At the DFT-r2SCAN level, Sc8TiC6 [P1, No. 1] (dopants close together) (remark: doubtful: it includes the strain energy of another functional's geometry) shows a pairwise interaction energy ΔE_int (positive = repulsive) of -0.051 eV.
At the DFT-PBEsol level, Mo6S7Br [P1, No. 1] (dopants close together) shows a pairwise interaction energy ΔE_int (positive = repulsive) of 0.727 eV.
At the r2SCAN+SOC level, Zr8Zn7Cu [I4/mmm, No. 139] (dopants close together) (remark: doubtful) shows a pairwise interaction energy ΔE_int (positive = repulsive) of 0.075 eV.
According to DFT (LDA), Pb6SnPTe6 [P1] (far pair) (remark: doubtful: it includes the strain energy of another functional's geometry) has a pairwise interaction energy ΔE_int (positive = repulsive) of 0.183 eV.
According to PET-OMat-S (machine-learned potential), Fe8CoPt5Ni2 [P1] (close pair) has a pairwise interaction energy ΔE_int (positive = repulsive) of -0.105 eV.
At the DFT (LDA) level, Zr2Sn4S5ClSe6 [Cm, No. 8] (widely separated impurity pair) shows a pairwise interaction energy ΔE_int (positive = repulsive) of 0.194 eV.
At the PET-MAD-S 1.6 (machine-learned potential) level, Y25Sb5Se18Cl2 [C2, No. 5] (dopants close together) shows a pairwise interaction energy ΔE_int (positive = repulsive) of -0.150 eV.
At the DFT-HSE06 level, Nb9Pd25Ge2 [C2, No. 5] (widely separated impurity pair) (remark: doubtful: it includes the strain energy of another functional's geometry) shows a pairwise interaction energy ΔE_int (positive = repulsive) of 1.008 eV.
According to PET-OMat-S (machine-learned potential), Sn2Bi10Se9O12 [Cm, No. 8] (widely separated impurity pair) (remark: doubtful: the cells may differ in a second way, such as a distortion that only some of them made, so their differences needn't come from the stated change) has a pairwise interaction energy ΔE_int (positive = repulsive) of 0.185 eV.
At the DFT-HSE06 level, Ba3Ti3PO8 [P1, No. 1] (middle dopant pair) (remark: doubtful: it includes the strain energy of another functional's geometry) shows a pairwise interaction energy ΔE_int (positive = repulsive) of -4.216 eV.
According to DFT (LDA), Pd6Se7Cl [Pm, No. 6] (dopants close together) (remark: doubtful: it includes the strain energy of another functional's geometry) has a pairwise interaction energy ΔE_int (positive = repulsive) of 0.041 eV.
At the TM level, YCd7Se8 [Fmm2, No. 42] (dopants close together) (remark: doubtful: it includes the strain energy of another functional's geometry) shows a pairwise interaction energy ΔE_int (positive = repulsive) of 0.877 eV.
According to r2SCAN+rVV10, In3Ga6As8Te [Cm, No. 8] (middle dopant pair) (remark: doubtful) has a pairwise interaction energy ΔE_int (positive = repulsive) of 0.191 eV.
At the DFT-PBEsol level, Ag9PdCu6 [R3m, No. 160] (middle dopant pair) shows a pairwise interaction energy ΔE_int (positive = repulsive) of 0.009 eV.
According to PET-OMat-S (machine-learned potential), Na7PbLi8S8 [C2/m] (close pair) has a pairwise interaction energy ΔE_int (positive = repulsive) of 0.093 eV.
According to OFR2, Ta2W4PS9Se2 [P1, No. 1] (middle dopant pair) (remark: doubtful: it includes the strain energy of another functional's geometry) has a pairwise interaction energy ΔE_int (positive = repulsive) of -0.019 eV.
At the rVV10 level, MoW5S3Te9 [P3] (close pair) shows a pairwise interaction energy ΔE_int (positive = repulsive) of 0.008 eV.
At the PET-OMat-S (machine-learned potential) level, Mn7RuN8 [Fmmm, No. 69] (dopants close together) (remark: not the ground state) shows a pairwise interaction energy ΔE_int (positive = repulsive) of 0.078 eV.
At the DFT-r2SCAN level, NbAl8 [R3m, No. 160] (widely separated impurity pair) (remark: doubtful: the cell, or its vacuum, may be too small for this result) shows a pairwise interaction energy ΔE_int (positive = repulsive) of 0.300 eV.
At the DFT-HSE06 level, Ti4Ta4C7N [I-42m, No. 121] (middle dopant pair) (remark: doubtful: it includes the strain energy of another functional's geometry) shows a pairwise interaction energy ΔE_int (positive = repulsive) of 0.165 eV.
At the BEEF-vdW level, TiCo7Al8 [Cmmm, No. 65] (middle dopant pair) (remark: doubtful: it includes the strain energy of another functional's geometry) shows a pairwise interaction energy ΔE_int (positive = repulsive) of -0.407 eV.
At the DFT-r2SCAN level, Ta8VN9 [R3m, No. 160] (dopants close together) (remark: doubtful: the cell, or its vacuum, may be too small for this result) shows a pairwise interaction energy ΔE_int (positive = repulsive) of 0.071 eV.
According to SCAN+rVV10, Ta2Nb5MoAsP7 [Cm] (close pair) (remark: doubtful: it includes the strain energy of another functional's geometry) has a pairwise interaction energy ΔE_int (positive = repulsive) of 0.079 eV.
According to PET-OMat-S (machine-learned potential), Co25Pb2 [I4/mmm, No. 139] (middle dopant pair) has a pairwise interaction energy ΔE_int (positive = repulsive) of -0.437 eV.
According to PET-MAD-S 1.6 (machine-learned potential), Mg2Zn4S5N [Cm, No. 8] (dopants close together) has a pairwise interaction energy ΔE_int (positive = repulsive) of 0.445 eV.
At the DFT-r2SCAN level, CdIn5Ga2As6Sb2 [Cm, No. 8] (widely separated impurity pair) (remark: doubtful) shows a pairwise interaction energy ΔE_int (positive = repulsive) of 0.018 eV.
At the DFT-PBEsol level, Ba7ZrCa4Au4 [Imm2, No. 44] (widely separated impurity pair) (remark: doubtful) shows a pairwise interaction energy ΔE_int (positive = repulsive) of -0.153 eV.
According to SCAN, Mg7BeC16 [Cm, No. 8] (dopants close together) (remark: doubtful: it includes the strain energy of another functional's geometry) has a pairwise interaction energy ΔE_int (positive = repulsive) of -0.513 eV.
According to rev-vdW-DF2, Ca4LaY3Te7S [P1] (close pair) (remark: doubtful: it includes the strain energy of another functional's geometry) has a pairwise interaction energy ΔE_int (positive = repulsive) of -0.126 eV.
According to MACE-MPA-0 (machine-learned potential), Pd11SiIn4 [C2, No. 5] (widely separated impurity pair) has a pairwise interaction energy ΔE_int (positive = repulsive) of -0.183 eV.
At the HISS level, Hf2Zr4Nb2CN7 [C2/m, No. 12] (middle dopant pair) (remark: doubtful: it includes the strain energy of another functional's geometry) shows a pairwise interaction energy ΔE_int (positive = repulsive) of 0.113 eV.
At the HSE06+D3(BJ) level, Pd3Nb6S16Br2 [P1] (far pair) (remark: doubtful: it includes the strain energy of another functional's geometry) shows a pairwise interaction energy ΔE_int (positive = repulsive) of -0.180 eV.